rVV10 gives a sheet of VSnPt2Se8 (space group C2/m) (2 layers) a largest spin moment on one atom of 1.033 μB. r²SCAN gives Sr2FeO3 (space group Immm, #71) a largest spin moment on one atom of 3.478 μB. As measured, Sr2FeO3 (phase not stated) has an ordered moment of 3.1 μB (for Fe). HSEsol predicts that CuB2C8N8 (space group C2/m, #12) has a largest spin moment on one atom of 0.797 μB. BEEF-vdW predicts that MgMnBi2S4Cl2 (space group C2/m, #12) (remark: not the ground state) has a largest spin moment on one atom of 4.335 μB.